compound	space group	case	functional	result
PCoO₃	#99	under 5 GPa	DFT-PBEsol	cell parameter a 3.529 Å; length of lattice vector c 3.886 Å; volumetric mass density 4.731 g/cm3; average nearest-neighbor distance 1.847 Å; mean distance d_avg of the 8 nearest atoms from the P site 2.312 Å
Mo3ReS8	P-6m2	-	PBE+D3(BJ)	cell parameter a 3.148 Å; length of lattice vector c 24.02 Å; volumetric mass density 5.885 g/cm3; average nearest-neighbor distance 2.398 Å; min. Re–1NN distance 2.394 Å; longest Re–neighbour distance in the first coordination sphere 2.394 Å